DFT results

At the LDA on r²SCAN+rVV10 geometries level, a free-standing (112) film of 8 cation layers cut from tetragonal (P42/nmc) ZrO2 (indexed on a 3.6 × 3.6 × 5.2 Å cell, with 4 H2O taken up on each face per 37 Å² cell) (remark: the same calculation in r2SCAN+rVV10 missed its lab check; the bare film is only metastable; it may have no barrier to the lower form; only metastable) shows an energy change from the bare film (per H2O taken up, negative if favorable) of -1.687 eV.
According to PBEsol on r²SCAN+rVV10 geometries, a vacuum-separated Hf0.5Zr0.5O2 (011) slab containing 8 cation planes and constructed from the non-centrosymmetric orthorhombic structure (space group Pca2_1) (polar axis c, Hf and Zr in alternate planes, 1×2 cell, with 1 × (OH⁻ added on the positive face and H⁺ added on the negative face) per 75 Å² cell) (remark: not checked against measurements; includes the effect of the field from its faces' net charge; the bare film is only metastable) has an energy change from the bare film (per pair of charges put on the faces, taking up H2O, negative if favorable) of -2.896 eV.
According to one-shot HSE06 on r²SCAN+rVV10 orbitals and geometries, a freestanding polar orthorhombic (Pmn2_1) HfO2 (011) slab with 5 cation layers (indexed on a 3.4 × 5.1 × 3.8 Å cell, with 1 × (F⁻ added on the positive face and O replaced by F on the negative face) per 43 Å² cell) (remark: not checked against measurements; includes the effect of the field from its faces' net charge; it may have no barrier to the lower form; rough, as the bare film leaves this phase; only metastable) has an energy change from the bare film (per pair of charges put on the faces, taking up HF and giving off H2O, negative if favorable) of -0.006 eV.